Pm-3n Nb3Te(110) on F-43m InAs(110) / r²SCAN+rVV10 / minimum distance across the interface d_min: 2.58 Å / interface dipole (ID): -1.11 eV
Fm-3m Pt(100) on R-3m NaRhO2(10-14) / r²SCAN+rVV10 / minimum distance across the interface d_min: 2.12 Å / interface dipole (ID): 1.97 eV